Compound; Symmetry; Functional; Result
CoS; No. 216; r2SCAN+SOC; density of states within about 0.4 eV of the Fermi level 1.020 states/eV per atom
MoSe3; No. 74; DFT (LDA); "density of states within about 0.4 eV of the Fermi level 0.634 states/eV per atom; highest zone-centre vibration of the computed cell 290.3 cm⁻¹"
TaNb3Pt; No. 8; optB88-vdW; density of states within about 0.4 eV of the Fermi level 0.881 states/eV per atom
Ti3TaNb2W3Al3; Cmm2; DFT-HSE06; "density of states within about 0.4 eV of the Fermi level 0.389 states/eV per atom; energy of mixing from TiNbWAl and TiTaWAl in the P4mm structure 0.152 meV/atom"